Computed values

With transition-state theory on optB88-vdW//r²SCAN+rVV10, we obtain for the reaction HfCl4 → HfCl3* + Cl* at a full inhibitor layer of 1,2,4-triazole (bound by triazole → C2H3N3*; 2.7 per nm²), less one molecule per cell, on bare (110) face of tungsten (cell footprint 1.48 nm², gas pressure set to 10 Pa) (remark: not checked against measurements; an unconfirmed saddle; the product can fall back, so it assumes a further step that takes 1 s; with estimated vibrations) a log10 of net reaction events per site per second at 150 °C, disregarding competing reactions of -1.9, a log10 of net reaction events per site per second at 250 °C, disregarding competing reactions of -1.5 and a log10 of net reaction events per site per second at 350 °C, disregarding competing reactions of -1.2.
Calculations on the reaction Ru(PhEt)(Et-chd) → Ru(PhEt)* + Et-chd (Ru(PhEt)(Et-chd) = (1-ethyl-1,4-cyclohexadiene)(ethylbenzene)ruthenium) at a full inhibitor layer of trimethoxy(propyl)silane (bound by Si(nPr)(OMe)3 + H* → SiC5H13O2* + CH4O; 2.8 per nm²) on amorphous SiO2 surface with an OH density of 4.1 nm⁻² (cell footprint 1.45 nm², gas pressure set to 10 Pa) with transition-state theory on HSE06-D3(BJ)//r²SCAN+rVV10 (remark: not checked against measurements; crowded by its periodic images; from a constrained structure, not a true saddle; one patch of a glass that a learned potential made; the final products' energy is unknown; the slab has a lower form; with estimated vibrations) yield a log10 of net reaction events per site per second at 150 °C, disregarding competing reactions of -67.5, a log10 of net reaction events per site per second at 250 °C, disregarding competing reactions of -55.0 and a log10 of net reaction events per site per second at 350 °C, disregarding competing reactions of -46.5.
Calculations on the reaction N-H* + HfCp(NMe2)3 → N-Hf(C5H5)(NMe2)2* + HNMe2 (HfCp(NMe2)3 = (cyclopentadienyl)tris(dimethylamido)hafnium) at a full inhibitor layer of CF3COOH (bound by CF3COOH + NH2* → C2O2F3* + NH3; 3.4 per nm²) on amorphous Si3N4, surface groups: 4.3 NH2/nm² + 4.3 NH/nm² (cell footprint 1.16 nm², gas pressure set to 10 Pa) with transition-state theory on rev-vdW-DF2//r²SCAN+rVV10 (remark: not checked against measurements; from a constrained structure, not a true saddle; its edge-sharing tetrahedra may be unusually reactive; one patch of a glass that a learned potential made; the slab has a lower form; with estimated vibrations) yield a log10 of net reaction events per site per second at 150 °C, disregarding competing reactions of -30.4, a log10 of net reaction events per site per second at 250 °C, disregarding competing reactions of -25.5 and a log10 of net reaction events per site per second at 350 °C, disregarding competing reactions of -22.0.
Calculations on the reaction [C4H10O3P]H* + Hf(NEtMe)4 → [C4H10O3P]Hf(NEtMe)3* + HNEtMe (Hf(NEtMe)4 = tetrakis(ethylmethylamido)hafnium) at a full inhibitor layer of butylphosphonic acid (bound by BuPO3H2 + OH* → PC4H10O3* + H2O; 3.3 per nm²) on amorphous HfO2 surface with an OH density of 6.7 nm⁻² (cell footprint 1.19 nm², gas pressure set to 10 Pa) with transition-state theory on rev-vdW-DF2//r²SCAN+rVV10 (remark: not checked against measurements; from a constrained structure, not a true saddle; one patch of a glass that a learned potential made; with estimated vibrations) yield a log10 of net reaction events per site per second at 150 °C, disregarding competing reactions of -6.8, a log10 of net reaction events per site per second at 250 °C, disregarding competing reactions of -6.9 and a log10 of net reaction events per site per second at 350 °C, disregarding competing reactions of -6.9.
Calculations on the reaction Ru(C6H6)(chd) → Ru(C6H6)* + chd (with further changes of bonds; Ru(C6H6)(chd) = (benzene)(1,3-cyclohexadiene)ruthenium) on amorphous Al2O3 with 7.2 OH per nm² (1.11 nm² cell, gas at 10 Pa) with transition-state theory on HSE06-D3(BJ)//r²SCAN+rVV10 (remark: r2SCAN+rVV10 missed its lab check on sticking probabilities; a lower path may exist; crowded by its periodic images; includes a surface proton's move; one patch of a glass that a learned potential made; other bonds change too; the slab has a lower form; with estimated vibrations) yield a log10 of net reaction events per site per second at 150 °C, disregarding competing reactions of -18.4, a log10 of net reaction events per site per second at 250 °C, disregarding competing reactions of -15.3, a log10 of net reaction events per site per second at 350 °C, disregarding competing reactions of -13.3 and a log10 of net reaction events per site per second at 450 °C, disregarding competing reactions of -11.7.
Calculations on the reaction O-H* + Ru(tmm)(CO)3 → O-Ru(CO)3(tmm·H)* (Ru(tmm)(CO)3 = tricarbonyl(trimethylenemethane)ruthenium) at a full inhibitor layer of (dimethylamino)trimethylsilane (bound by SiMe3(NMe2) + H* → SiC3H9* + C2H7N; 2.8 per nm²), less one molecule per cell, on model native oxide of Cu: Cu2O(100), bridging OH coverage 5.6 per nm² (cell footprint 1.43 nm², gas pressure set to 10 Pa) with transition-state theory on r²SCAN+rVV10 (remark: not checked against measurements; the product can fall back, so it assumes a further step that takes 1 s; with estimated vibrations) yield a log10 of net reaction events per site per second at 150 °C, disregarding competing reactions of -13.4, a log10 of net reaction events per site per second at 250 °C, disregarding competing reactions of -13.5 and a log10 of net reaction events per site per second at 350 °C, disregarding competing reactions of -13.5.
Calculations on the reaction Ru(tmm)(CO)3 → C7H5O3Ru* + H* (by C-H scission; Ru(tmm)(CO)3 = tricarbonyl(trimethylenemethane)ruthenium) at a full inhibitor layer of aniline (bound by aniline → C6H6N* + ½ H2; 2.6 per nm²) on bare (110) face of molybdenum (cell footprint 1.54 nm², gas pressure set to 10 Pa) with transition-state theory on rev-vdW-DF2//r²SCAN+rVV10 (remark: not checked against measurements; assumes that the H is carried off; the inhibitors move aside, over an unknown barrier; with estimated vibrations) yield a log10 of net reaction events per site per second at 150 °C, disregarding competing reactions of -26.2, a log10 of net reaction events per site per second at 250 °C, disregarding competing reactions of -21.8 and a log10 of net reaction events per site per second at 350 °C, disregarding competing reactions of -18.8.
Calculations on the reaction MoOCl4 → MoOCl3* + Cl* at a full inhibitor layer of pyridine (bound by pyridine → C5H4N* + ½ H2; 4.5 per nm²) on clean (100)-oriented TiN surface (cell footprint 1.78 nm², gas pressure set to 10 Pa) with transition-state theory on r²SCAN+rVV10 (remark: not checked against measurements; a product has no bond to the surface, and might desorb; each molecule is taken to wait as the bound ion; its electronic state is in doubt; the adsorbed precursor is ionized, so this holds only at about one per cell; the product can fall back, so it assumes a further step that takes 1 s; with estimated vibrations) yield a log10 of net reaction events per site per second at 250 °C, disregarding competing reactions of -3.2, a log10 of net reaction events per site per second at 400 °C, disregarding competing reactions of -2.9 and a log10 of net reaction events per site per second at 550 °C, disregarding competing reactions of -2.7.
With transition-state theory on r²SCAN+rVV10, we obtain for the reaction Ru(EtCp)(dmpd) → C14H19Ru* + H* (by C-H scission; Ru(EtCp)(dmpd) = (2,4-dimethylpentadienyl)(ethylcyclopentadienyl)ruthenium) at a full inhibitor layer of acetic acid (bound by AcOH → C2H3O2* + ½ H2; 7.6 per nm²), less one molecule per cell, on bare (0001) face of ruthenium (cell footprint 1.57 nm², gas pressure set to 10 Pa) (remark: not checked against measurements; a product has no bond to the surface, and might desorb; assumes that the H is carried off; with estimated vibrations) a log10 of net reaction events per site per second at 150 °C, disregarding competing reactions of -12.3, a log10 of net reaction events per site per second at 250 °C, disregarding competing reactions of -10.2 and a log10 of net reaction events per site per second at 350 °C, disregarding competing reactions of -8.7.
Calculations on the reaction Hf(NMe2)4 → HfC8H24N4(H2)* (in which the surface's O-H bond parts, with what it took from the surface in brackets; Hf(NMe2)4 = tetrakis(dimethylamido)hafnium) on amorphous Ta2O5 surface with an OH density of 4.7 nm⁻² (cell footprint 1.27 nm², gas pressure set to 10 Pa) with transition-state theory on HSE06-D3(BJ)//r²SCAN+rVV10 (remark: r2SCAN+rVV10 missed its lab check on sticking probabilities; no saddle was found; one patch of a glass that a learned potential made; the product can fall back, so it assumes a further step that takes 1 s; the slab has a lower form) yield a log10 of net reaction events per site per second at 150 °C, disregarding competing reactions of 4.1, a log10 of net reaction events per site per second at 250 °C, disregarding competing reactions of 4.1, a log10 of net reaction events per site per second at 350 °C, disregarding competing reactions of 4.0 and a log10 of net reaction events per site per second at 450 °C, disregarding competing reactions of 1.4.
Calculations on the reaction HfCp(OMe)3 → Hf(C5H5)(OMe)2* + OMe* (opening one of the surface's Si-Si bonds; HfCp(OMe)3 = (cyclopentadienyl)trimethoxohafnium) on Si(100)-(2×1) with two H per dimer, one on each dimer atom (cell footprint 1.18 nm², gas pressure set to 10 Pa) with transition-state theory on HSE06-D3(BJ)//r²SCAN+rVV10 (remark: r2SCAN+rVV10 missed its lab check on sticking probabilities; a lower path may exist; the product can fall back, so it assumes a further step that takes 1 s; with estimated vibrations) yield a log10 of net reaction events per site per second at 150 °C, disregarding competing reactions of -28.6, a log10 of net reaction events per site per second at 250 °C, disregarding competing reactions of -26.5, a log10 of net reaction events per site per second at 350 °C, disregarding competing reactions of -25.0 and a log10 of net reaction events per site per second at 450 °C, disregarding competing reactions of -23.9.
Calculations on the reaction Ru(tmm)(CO)3 → Ru(tmm)(CO)2* + CO (Ru(tmm)(CO)3 = tricarbonyl(trimethylenemethane)ruthenium) at a full inhibitor layer of 3-hexyne (bound by hexyne + H* → C6H11*; 2.7 per nm²) on amorphous TiO2 with 4.1 OH per nm² (1.46 nm² cell, gas at 10 Pa) with transition-state theory on r²SCAN+rVV10 (remark: not checked against measurements; no saddle was found; one patch of a glass that a learned potential made; the products lie above the transition state; with estimated vibrations) yield a log10 of net reaction events per site per second at 150 °C, disregarding competing reactions of -23.4, a log10 of net reaction events per site per second at 250 °C, disregarding competing reactions of -18.9 and a log10 of net reaction events per site per second at 350 °C, disregarding competing reactions of -15.8.